Computed values

crystal; space group; case; method; remark; result; observed
AuSiAs; #160; uniaxially strained by -3% along [11-20]; DD-RSH-CAM; -; calculated band gap 0.9 eV; -
TlSbF4; #5; +2% biaxial strain in (001), no Poisson relaxation; HISS; without LO-TO splitting; highest zone-center phonon 556 cm⁻¹; -
SnGe2Pb2; #8; -; DFT (PBEsol); -; density of states within about 0.2 eV of the Fermi level 0.175 states/eV per atom; -
Pd5IrAg2; P2/m; -; DFT (PBEsol); -; bulk modulus 196 GPa; -
SrGaInS4; #125; -; r²SCAN+rVV10; -; volume 24 Å³ per atom; -
ordered Si0.5Ge0.5O2; #1; +1% (100) biaxial strain; MACE-MPA-0 (machine-learned potential); -; "energy relative to the unstrained cell 0.696 meV/atom; mean in-plane stress, positive in tension 0.769 GPa"; -
SiO2; Ibam; -2.4% uniaxial strain along [100]; r2SCAN meta-GGA; -; static dielectric constant 4; unstrained SiO2 (amorphous, fused quartz): static permittivity = 3.9 (at 1 MHz)
Mg2Pd; #139; -; r2SCAN meta-GGA; -; volume 18 Å³ per atom; -
SrCaI4; P2/m; +1% biaxial strain in the (100) plane; SevenNet-0+D3(BJ) (machine-learned potential); -; lowest optical phonon at the zone centre (negative if imaginary) 33.51 cm⁻¹; -
ordered ScMg0.5Zn0.5; #123; same cell size and shape as Sc2AgZn; DFT (PBEsol); -; "resistivity from phonons at 300 K (in the basal plane) 42.95 μΩ cm; resistivity from phonons at 300 K (along c) 47.81 μΩ cm; electron-phonon coupling constant λ 0.365; electrons' mean free path at 300 K 3.040 nm"; -
ordered Cd0.75Zn0.25Se0.75Te0.25; #8; at a pressure of 4.5 GPa; HSE06 hybrid DFT; -; calculated smallest direct gap 1.516 eV; -
Ca2Mg3InZn4; #21; -; r2SCAN meta-GGA; doubtful; energy of mixing from CaMg2Zn2 and CaIn2Zn2 in the I4/mmm structure -17.31 meV/atom; -
ZrS2 (zirconium disulfide); #166; -; rev-vdW-DF2; -; volume 23 Å³ per atom; -
TaPt2; #63; uniaxially strained by -0.75% along [100]; MACE-MPA-0 (machine-learned potential); without LO-TO splitting; highest zone-center phonon 170 cm⁻¹; -
LiAgLuBiTe4; P2/m; -; PET-MAD-S 1.6 (machine-learned potential); -; volume 29 Å³ per atom; -
Li3InAl2Se6; #82; -; M06-SX; -; calculated band gap 3.6 eV; -
Sr2GeO4 (strontium orthogermanate); #139; +1.5% (001) biaxial strain; DFT-LDA; -; calculated smallest direct gap 3.084 eV; -
La2Ni2Ga; #71; -; SevenNet-l3i5 (machine-learned potential); without LO-TO splitting; highest zone-center phonon 156 cm⁻¹; -
Zr3PtAl3Si2; #189; -; DFT-LDA; -; formation energy -0.9 eV per atom; -
IrPtCu2; P4mm; on the lattice of IrNiCu2; r2SCAN meta-GGA; -; "mean distance to the nearest neighbour 2.478 Å; mean distance from the Pt site to its 12 nearest neighbours 2.629 Å"; -
Ca6CuAu2Bi3; #71; -; PBEsol+D3(BJ); -; highest zone-centre vibration of the computed cell 217.8 cm⁻¹; -
rock-salt InSe; Fm-3m; -; PBEsol+SOC; -; calculated band gap 0.0 eV; InSe (phase not stated): band gap = 1.26 eV
NaAgF4; #140; -; DFT (PBEsol); -; formation energy -1.7 eV per atom; -
CsRbKSb; #216; -; r2SCAN meta-GGA; -; volume 42 Å³ per atom; -
CeFeGe3; #107; uniaxially strained by -1% along [001]; r2SCAN meta-GGA; without LO-TO splitting; highest zone-center phonon 329 cm⁻¹; -
RbTaF6 (rubidium hexafluorotantalate); #225; uniaxially strained by +3% along [111]; r²SCANh; -; calculated smallest direct gap 8.286 eV; -
Ba2CaSe3; #164; -; SevenNet-l3i5 (machine-learned potential); without LO-TO splitting; highest zone-center phonon 189 cm⁻¹; -
AgAl2AsSe2; I-4m2; -; HSE06 hybrid DFT; -; calculated band gap 1.9 eV; -
In4BAs3Sb2; #160; -; r2SCAN meta-GGA; -; volume 28 Å³ per atom; -
LaScPS; #160; -; DFT (PBEsol); -; "resistivity times mean free path, ρλ (mean over directions) 16.49 10⁻¹⁶ Ω m²; resistivity times mean free path, ρλ (in the basal plane) 17.31 10⁻¹⁶ Ω m²; resistivity times mean free path, ρλ (along c) 15.06 10⁻¹⁶ Ω m²; Poisson's ratio (Hill average) 0.258; longitudinal speed of sound in a polycrystal 5.811 km/s; transverse speed of sound in a polycrystal 3.321 km/s"; -
GaAsO4 (gallium arsenate); #65; -; DFT-LDA; -; electron effective mass 0.21 electron masses; -
ordered Ba0.75Ca0.25S; #65; -; DFT (PBEsol); -; static dielectric constant 17; -